Within r2SCAN, SnPbTi2O6 (I4mm) is found to have an isotropic shear modulus μ (Hill approximation) of 43.66 GPa, a VRH Young's modulus of 109.8 GPa, an enthalpy of mixing ΔH_mix from the P4mm end members PbTiO3 and SnTiO3 of -2.939 meV per atom, a VRH Poisson's ratio of 0.258, a longitudinal wave speed cL in a polycrystal of 4.546 km/s and an isotropic aggregate VS of 2.598 km/s.